First-principles data

Within r2SCAN, Rh4Zn3Si (rhodium zinc silicide) [I4/mmm] is found to have a shear modulus of 95.5 GPa, a Young's modulus of 249 GPa, a Poisson ratio of 0.30, a density of 10.1 g/cm³, a hydrostatic bulk modulus of 213 GPa and a universal anisotropy index of 0.09.